DFT (PBE) gives Mo5B3 (I4/mcm) a mean atomic volume of 11.8 Å^3/atom. r2SCAN meta-GGA predicts that Yb2LuNbO6 (R3) has a mean atomic volume of 13.2 Å^3/atom.